[optB88-vdW//rev-vdW-DF2] HCHO(ads) → CH2(ads) + O(ads) on Ru(0001) at a PF3 precoverage of 2.9 nm⁻², 1.02 nm² surface supercell (remark: the same calculation in rev-vdW-DF2 missed its lab check on clean surfaces' barriers): activation energy from the adsorbed reactant = 0.86 eV, reverse barrier height, E_b,rev, from products at infinite separation on the surface = 1.81 eV, transition-state energy relative to that on the clean surface, both referenced to the gas phase = -0.01 eV
[RPBE//rev-vdW-DF2] reaction Ir(CH2CHCHCH2)(Cp)* → Ir(Cp)* + CH2CHCHCH2* on Ir(211) precovered with 5.5 H per nm², 1.82 nm² surface supercell: activation energy from the adsorbed reactant = 0.17 eV, transition-state level on the energy profile, with the gas-phase reactant as zero = -1.02 eV, transition-state energy relative to that on the clean surface, both referenced to the gas phase = 0.68 eV
[optB88-vdW//rev-vdW-DF2] Rh(acac)2* → Rh(CH3C(O)CHC(CH2)O)(acac)* + H* on Rh(100), acac: acetylacetonate (remark: the same calculation in rev-vdW-DF2 missed its lab check): activation energy from the adsorbed reactant = 0.36 eV
[optB88-vdW//rev-vdW-DF2] the reaction CH2CCH* → CH2C* + CH* on Al/Ru-terminated RuAl(110) (remark: the same calculation in rev-vdW-DF2 missed its lab check): activation energy from the adsorbed reactant = 0.91 eV
[RPBE//rev-vdW-DF2] the reaction Ni(CH2CHCH)* → Ni* + CH2CHCH* on Al/Ni-terminated NiAl(110) precovered with 6.4 Al(CH3) per nm², 0.94 nm² cell (remark: the layer rearranges into a higher form than its reference, and a lower one may exist; an adsorbed state may be short-lived): activation energy from the adsorbed reactant = 0.50 eV, reverse barrier height, E_b,rev, from products at infinite separation on the surface = 0.42 eV
[optB88-vdW//rev-vdW-DF2] the reaction Ni(iPr-amd)2* → Ni(CH3CH(CH3)NC(CH2)NCH(CH3)CH3)(iPr-amd)* + H* on Ni/Si-terminated NiSi(111) precovered with 0.6 iPr-amd per nm², 1.54 nm² cell, iPr-amd: N,N'-diisopropylacetamidinate (remark: the same calculation in rev-vdW-DF2 missed its lab check on clean surfaces' barriers; the surface itself rearranges): activation energy from the adsorbed reactant = 1.50 eV
[rev-vdW-DF2] reaction HfCpNCl* → HfNCl* + (Cp)* on Hf/N-terminated HfN(100) (remark: this method missed its lab check; the saddle has no imaginary mode on a rigid slab; close to its periodic image, so may depend on the cell's size; the barrier may be too low, as DFT didn't follow the whole path; DFT didn't follow the whole path): activation energy from the adsorbed reactant = 1.47 eV
[RPBE//rev-vdW-DF2] decomposition of SiHCl3* to SiCl3* + H* over silicon-terminated Mo3Si(110) with preadsorbed fluorine (14.8 atoms/nm²), 1.35 nm² surface supercell (remark: the surface itself rearranges; the layer rearranges into a lower form than its reference; the layer has a lower arrangement that the search missed; counts from the reactant's rearranged layer; the top may be too high, as its layer is in a higher form than the reactant's; may include a further rebuilding of the surface; the barrier may be too low, as DFT didn't follow the whole path; the reactant is unbound in this method, so this means little): activation energy from the adsorbed reactant = 2.63 eV
[optB88-vdW//rev-vdW-DF2] the reaction MoBr4* → MoBr3* + Br* on Mo(110) precovered with 14.3 Zn per nm², 1.12 nm² cell (remark: the same calculation in rev-vdW-DF2 missed its lab check on clean surfaces' barriers): activation energy from the adsorbed reactant = 0.51 eV, transition-state level on the energy profile, with the gas-phase reactant as zero = -1.98 eV
[optB88-vdW//rev-vdW-DF2] surface step Cu(CF2C(O)CHC(CF3)O)* → Cu* + CF2C(O)CHC(CF3)O* on the Al/Cu-terminated η2-CuAl(001) surface (axes b < c < a) (remark: the same calculation in rev-vdW-DF2 missed its lab check; DFT didn't follow the whole path): activation energy from the adsorbed reactant = 0.47 eV
[optB88-vdW//rev-vdW-DF2] the reaction CN* → C* + N* on Al/Cu-terminated θ-CuAl2(101) (remark: the same calculation in rev-vdW-DF2 missed its lab check; the saddle has no imaginary mode on a rigid slab; the surface itself rearranges): activation energy from the adsorbed reactant = 1.37 eV
[rev-vdW-DF2] reaction Co(CH2CHCH2)(CO)3* → Co(CH2CHCH)(CO)3* + H* on Si-terminated CoSi2(111) precovered with 6.1 CH2CHCH2 per nm², 1.49 nm² surface supercell (remark: this method missed its lab check on clean surfaces' barriers; the surface itself rearranges): activation energy from the adsorbed reactant = 2.34 eV, transition-state level on the energy profile, with the gas-phase reactant as zero = 1.83 eV
[optB88-vdW//rev-vdW-DF2] AlF2* → AlF* + F* on the Al-terminated D0₂₃ ZrAl3(110) surface (remark: the same calculation in rev-vdW-DF2 missed its lab check): activation energy from the adsorbed reactant = 0.58 eV